H-transfer step from adsorbed CH3CHC(O)CHCHCHCH to the Rh(111) surface, CH3CHC(O)CHCHCHCH* → CH3CHC(O)CHCHCHC* + H* by rev-vdW-DF2 -> length of the breaking C-H bond in the transition state 1.59 Å, magnitude of the imaginary frequency at the transition state in the rigid-slab approximation 783 1/cm, transition-state net Bader charge of the adsorbate -0.69 e, zero-point energy correction to the forward activation energy -0.13 eV
CH3NC(CH3)NC* + O* -> CH2NC(CH3)NC* + OH* on Ru (0001) by rev-vdW-DF2 -> length of the breaking C-H bond in the transition state 1.46 Å, transition-state H–O distance for the bond being formed 1.24 Å, magnitude of the imaginary frequency at the transition state in the rigid-slab approximation 1382 1/cm, transition-state net Bader charge of the adsorbate -1.42 e, zero-point energy correction to the forward activation energy -0.15 eV
H-transfer step from adsorbed C2H2 to the Mo(110) surface, C2H2* → CHC* + H* by rev-vdW-DF2 -> length of the breaking C-H bond in the transition state 1.69 Å, magnitude of the imaginary frequency at the transition state in the rigid-slab approximation 1006 1/cm, transition-state net Bader charge of the adsorbate -1.33 e, zero-point energy correction to the forward activation energy -0.17 eV
cyclo[CCH(O)CHCH2CHCH]* → cyclo[CCH(O)CHCHCHCH]* + H* on Ir(211) by rev-vdW-DF2 -> length of the breaking C-H bond in the transition state 1.60 Å, magnitude of the imaginary frequency at the transition state in the rigid-slab approximation 980 1/cm, transition-state net Bader charge of the adsorbate -0.72 e, zero-point energy correction to the forward activation energy -0.16 eV